Simulation summary

At the HISS level, the oxygen vacancy adjacent to a substitutional nitrogen impurity at the oxygen site in α-Al₂O₃ (μ_tot(q = 0) = 1 μB, μ_tot(q = -1) = 0 μB) (remark: such values missed their lab check) shows an E(q = 0, Req of q = -1) − E(q = 0, Req of q = 0) of 1.77 eV, a Huang-Rhys parameter for charge state 0, from the relaxed geometry of charge state -1 of 29, a 1D effective phonon energy ħΩ, charge 0, 0/-1 CCD of 54 meV, an E(q = -1, Req of q = 0) − E(q = -1, Req of q = -1) of 1.68 eV, a Huang-Rhys parameter for charge state -1, from the relaxed geometry of charge state 0 of 29 and a 1D effective phonon energy ħΩ, charge -1, 0/-1 CCD of 51 meV. According to HSE, the oxygen vacancy adjacent to a substitutional yttrium impurity at the zirconium site in HfZrO₄ in Pc (O site, CN = 1 Hf + 2 Zr, ⟨d⟩ = 2.11 Å, M = 0 μB (q = +1) and 1 μB (q = 0)) (remark: such values missed their lab check) has an E(q = +1, Req of q = 0) − E(q = +1, Req of q = +1) of 1.16 eV, a Huang-Rhys parameter for charge state +1, from the relaxed geometry of charge state 0 of 35, a 1D effective phonon energy ħΩ, charge +1, +1/0 CCD of 28 meV, an E(q = 0, Req of q = +1) − E(q = 0, Req of q = 0) of 1.18 eV, a Huang-Rhys parameter for charge state 0, from the relaxed geometry of charge state +1 of 34 and a 1D effective phonon energy ħΩ, charge 0, +1/0 CCD of 29 meV. At the HISS level, interstitial O next to interstitial O in InGaZnO4 in P2/m (with its cations ordered, net spin 0 μB at charge 0 and 1 μB at charge -1, in a metastable form at charge 0) (remark: a lower electronic state was found; it has rearranged away from the named sites; one charge is never the lowest (negative U); the pair isn't bound at some charges; from an extrapolated curve; such values missed their lab check) shows an E(q = -1, Req of q = 0) − E(q = -1, Req of q = -1) of 5.05 eV. At the DD-r²SCAN level, copper at an interstitial site adjacent to a substitutional lanthanum impurity at the hafnium site in monoclinic HfO₂ in P2₁/c (μ_tot(q = +1) = 1 μB, μ_tot(q = 0) = 0 μB) (remark: such values missed their lab check) shows an E(q = +1, Req of q = 0) − E(q = +1, Req of q = +1) of 1.87 eV and an E(q = 0, Req of q = +1) − E(q = 0, Req of q = 0) of 1.48 eV.